First-principles data

bare Al(111), surface Al atom (bonded to 7 Al, and to O of the adsorbate; 0.3 Å above the adsorbate-free surface's top heavy atom) beside intact adsorbed acetylacetone (enol), coverage 0.91 per nm² by r2SCAN ΔSCF on r2SCAN+rVV10 geometries (remark: its lab check passed, but had no case like this) => core-level Al 2p3/2 binding energy (from the Fermi level, calibrated to one measured line) 73.13 eV, core-level Al 2p3/2 binding-energy shift (relative to the substrate's own line) 0.48 eV, initial-state part of the Al 2p3/2 shift (relative to the substrate's own line) 0.43 eV, final-state (screening) part of the Al 2p3/2 shift (relative to the substrate's own line) 0.05 eV
SiMe2Cl2 adsorbed on bare CoSi2(111), ending in a Si-Co-Si trilayer, coverage 0.91 per nm², reacted: split into SiC2H6Cl (on Co) and Cl (on Co and Si), 1 Si-Cl bond opened by vdW-DF2 (remark: not checked against measurements; other products may be lower) => reactive adsorption energy from the gas (negative if exothermic) -0.40 eV
wurtzite aluminium nitride [P63mc], V_N, charge +2, spin 1/2, about C3v symmetry, nucleus: Al with 4 N at 1.87 to 1.92 Å, 2.97 Å from the atom with the most spin, mean of 6 alike by HSE06 => net spin on the atom (in its Voronoi cell) 0.003 electrons, net s spin on the atom (in its PAW sphere) 0.001 electrons, net p spin on the atom (in its PAW sphere) 0.001 electrons
intermetallic PdIn [Pm-3m] by PBEsol + Boltzmann transport (remark: the same calculation in r2SCAN missed its lab check) => electron mean free path at 295 K, as ρλ over the phonon-limited resistivity 7.33 nm, current-weighted electron mean free path at 295 K 8.13 nm